hydroxylated wurtzite ZnO(0001), with 5.6 bridging OH per nm², reaction O-SnBr3* + H2O → O-SnBr2(OH)* + HBr (co-reactant's ligand exchange; following O-H* + SnBr4 → O-SnBr3* + HBr; the grafted Sn is bonded to one O and one OH of the surface), 1.08 nm² cell / r2SCAN+rVV10 (remark: other bonds change too; the polar slab has an unscreened field; the reference surface relaxed to a lower form; the saddle covers only part of the step; the saddle may be that of another motion) / transition-state interatomic distance of the H–Br bond made in the reaction 2.59 Å / transition-state interatomic distance of the Sn–O bond made in the reaction 4.02 Å / transition-state interatomic distance of the O–H bond broken in the reaction 0.96 Å / transition-state interatomic distance of the Zn–Br bond broken in the reaction 2.51 Å / transition-state interatomic distance of the Sn–Br bond broken in the reaction 4.29 Å / lower bound on the magnitude of the imaginary frequency at the transition state 52 cm-1